Computed values

ωB97M-V//ωB97X-D3(BJ) predicts that the gas-phase ion-pair formation e⁻ + Sn(NHMe)4 → Sn(NHMe)3⁻ + NHMe⁺ (rearranged) + e⁻ (remark: not checked against measurements) has a thermochemical reaction threshold ΔE(0 K) of 6.63 eV. PBE0-D3(BJ)//ωB97X-D3(BJ) gives the gas-phase dissociative ionization e⁻ + CF2=C=CF2 → C3F3⁺ + F + 2 e⁻ (parent molecule: tetrafluoroallene) a thermochemical reaction threshold ΔE(0 K) of 13.15 eV. B2GP-PLYP-D3(BJ)//ωB97X-D3(BJ) gives gas-phase dissociative attachment (e + Ta(OH)4 → OH⁻ + Ta(OH)3) (remark: not checked against measurements) a thermochemical reaction threshold ΔE(0 K) of 2.67 eV. ωB97M-V//ωB97X-D3(BJ) gives the gas-phase dissociative electron attachment e⁻ + AlCl2(dmp) → AlCl(dmp)⁻ + Cl (dmp: 3-dimethylaminopropyl) (remark: not checked against measurements) a thermochemical reaction threshold ΔE(0 K) of 4.68 eV.